First-principles data

crystal, symmetry, case, theory, result
Hf2TaSi2, P4/mbm, -, r²SCAN, spectral reflectance R(λ) at 450 nm 45 %; spectral reflectance R(λ) at 550 nm 47 %; spectral reflectance R(λ) at 633 nm 49 %; spectral reflectance R(λ) at 650 nm 50 %
tetragonal NiPd4Zn5, P4/mmm, -, r²SCAN, spectral reflectance R(λ) at 450 nm 50 %; spectral reflectance R(λ) at 550 nm 53 %; spectral reflectance R(λ) at 633 nm 59 %; spectral reflectance R(λ) at 650 nm 61 %
orthorhombic TiMoBi, Cmcm, -, r2SCAN+rVV10, Ti-site μ_spin magnitude (incl. SOC) 0.18 μB; total spin magnetic moment with spin-orbit coupling 0.23 μB per formula unit
rhombohedral Ra2BiI, R-3m, -, r2SCAN+rVV10, minimum radium–bismuth bond distance d_min 3.57 Å; minimum radium–iodine bond distance d_min 3.83 Å
trigonal AlRuIrO6, P-31c, -, r²SCAN, magnetisation μ0M 0.26 T; spin polarization P at the Fermi energy 59 %
tetragonal Zr3FeRh2, P4/mmm, -, r²SCAN, CIELAB lightness L* 76; a* (CIELAB colour) 1; b* 5; chroma C* 5
orthorhombic Co3Ge, Cmcm, -, r²SCAN, spectral reflectance R(λ) at 450 nm 53 %; spectral reflectance R(λ) at 550 nm 58 %; spectral reflectance R(λ) at 633 nm 53 %; spectral reflectance R(λ) at 650 nm 53 %
tetragonal CaCo2N2, I4/mcm, -, r²SCAN, optical absorption per unit volume of a small spherical particle in water between 400 and 700 nm 11 μm²/μm³; optical absorption per unit volume of a small spherical particle in water between 700 and 1350 nm 3.7 μm²/μm³
monoclinic Y7O6F9, C2, -, HSE, calculated bandgap 6.60 eV
tetragonal BaMgRhZn2, P4/mmm, -, r²SCAN, Mg quadrupolar coupling constant CQ (absolute value) 17.3 MHz; highest zero-field quadrupole resonance frequency of the Mg nuclei 5.19 MHz; rhodium electric field gradient (Vzz) 5.38 ×10²¹ V/m²; Rh quadrupolar asymmetry parameter ηQ 0.00; zinc electric field gradient (Vzz) -11.9 ×10²¹ V/m²; Zn quadrupolar asymmetry parameter ηQ 0.10
V6FeGe, Pm-3, -, r²SCAN, Drude plasma frequency 2.54 eV; RMS Fermi velocity 1.76 ×10⁵ m/s; λ × ρ0 14.9 ×10⁻¹⁶ Ω m²
trigonal LaGeSbO6, P312, -, r²SCAN, average QTAIM atomic volume of La 19.2 Å^3; average QTAIM atomic volume of Ge 6.1 Å^3; average QTAIM atomic volume of Sb 8.9 Å^3; average QTAIM atomic volume of O 14.2 Å^3
tetragonal Ca2MgAu4Sn3, P-4m2, -, r²SCAN, "optical dielectric constant (real part, 633 nm) -2.2; optical dielectric constant (imaginary part, 633 nm) 14"
rhombohedral K4PtAs2, R-3m, -, r2SCAN+rVV10, minimum platinum–arsenic bond distance d_min 2.34 Å; minimum potassium–arsenic bond distance d_min 3.36 Å; minimum potassium–platinum bond distance d_min 3.38 Å
monoclinic Zr5Co4, C2/m, -, r²SCAN, zirconium 4d density of states at the Fermi energy per eV per zirconium atom 0.97; cobalt 3d density of states at the Fermi energy per eV per cobalt atom 0.78
Y10Sb3Te3, P-62m, -, r2SCAN+rVV10, magnetic moment 0.00 μB/atom
rhombohedral Zr2Ni3Sn2, R3m, -, r²SCAN, elastic stiffness constant C11 226 GPa; elastic stiffness constant C12 115 GPa; elastic stiffness constant C13 96.0 GPa; elastic stiffness constant C33 208 GPa; elastic stiffness constant C44 57.3 GPa; elastic stiffness constant C14 -15.1 GPa
NaAgSnCl4, Imma, 119Sn Mössbauer spectrum, r2SCAN+rVV10, Sn Mössbauer shift δ (w.r.t. CaSnO3 or SnO2) 4.39 mm/s; Sn quadrupole splitting 0.33 mm/s; tin electric field gradient (Vzz) -3.69 ×10²¹ V/m²; Sn quadrupolar asymmetry parameter ηQ 0.69
trigonal NpSnBr6, P-31c, -, r2SCAN+U, Np-site μ_spin magnitude (incl. SOC) 2.86 μB; total spin magnetic moment with spin-orbit coupling 2.88 μB per formula unit
monoclinic La5Pd2Pt5, C2/m, -, r²SCAN, average QTAIM charge of La 1.57 e; average QTAIM charge of Pd -0.74 e; average QTAIM charge of Pt -1.27 e
cubic Mg2FeO4, Fd-3m, -, r2SCAN+U, electronic density of states at the Fermi level N(EF) 0.57 per eV per atom
cubic Ra2GdNpO6, Fm-3m, -, r2SCAN+U, 5f orbital population per Np atom (occupied states) 3.6; occupied Np 5f band center relative to the valence band maximum -1.87 eV; 2p orbital population per O atom (occupied states) 4.9; occupied O 2p band center relative to the valence band maximum -3.09 eV
trigonal ordered Ba0.5Ca0.5ZnSi, P-3m1, -, r²SCAN, interband imaginary permittivity ε″ at 0.5 eV 14; interband imaginary permittivity ε″ at 0.75 eV 8.9; interband imaginary permittivity ε″ at 1 eV 8.3; interband imaginary permittivity ε″ at 1.25 eV 12; interband imaginary permittivity ε″ at 1.5 eV 20; interband imaginary permittivity ε″ at 2 eV 16
monoclinic CsV2Br6, C2/m, -, r2SCAN+U+rVV10, V/N 34.8 Å³ per atom
tetragonal Ni15PtAl4, P4/mmm, -, r²SCAN, E_f -0.34 eV per atom
tetragonal PtAgIn4, P4/mmm, -, r²SCAN, N(EF) including spin-orbit coupling 0.33 per eV per atom
orthorhombic CuScSnTe2Se, Cmcm, -, r²SCAN, copper electric field gradient (Vzz) -0.77 ×10²¹ V/m²; Cu quadrupolar asymmetry parameter ηQ 0.65; Cu quadrupolar coupling constant CQ (absolute value) 4.10 MHz; highest zero-field quadrupole resonance frequency of the Cu nuclei 2.19 MHz; scandium electric field gradient (Vzz) -1.15 ×10²¹ V/m²; Sc quadrupolar asymmetry parameter ηQ 0.05
rhombohedral KSc3Cr2O8(OH)6, R-3m, -, r2SCAN shifted to the HSE06 gap, static index of refraction (electronic only) 1.89; optical dielectric constant 3.56; refractive index at 589 nm 1.95; Δn (long-wavelength limit) 0.041; birefringence at a wavelength of 589 nm 0.045; Abbe number 20
La6ZnSe5, C2/m, -, r2SCAN+rVV10, lanthanum 5d density of states at the Fermi energy per eV per lanthanum atom 0.68; lanthanum 4f density of states at the Fermi energy per eV per lanthanum atom 0.14; zinc 3d density of states at the Fermi energy per eV per zinc atom 0.014; selenium 4p density of states at the Fermi energy per eV per selenium atom 0.075
geikielite (MgTiO3), R-3, -, r²SCAN, elastic stiffness constant C15 5.3 GPa
Rb3K4AgCl8, C2/m, -, r2SCAN+rVV10, average QTAIM atomic volume of Rb 27.4 Å^3; average QTAIM atomic volume of K 21.5 Å^3; average QTAIM atomic volume of Ag 23.6 Å^3; average QTAIM atomic volume of Cl 37.1 Å^3
cubic La4PdIn, F-43m, -, r²SCAN, In quadrupolar coupling constant CQ (absolute value) 148 MHz; highest zero-field quadrupole resonance frequency of the In nuclei 24.6 MHz